AlGaP₂ (P4̄m2) by PBE (remark: without LO-TO splitting) -> highest-frequency Γ mode without LO–TO splitting 423 cm^-1
NiCo₂RuSi₈ (R3m) by PET-OMat-S (machine-learned potential) (remark: without LO-TO splitting) -> highest-frequency Γ mode without LO–TO splitting 364 cm^-1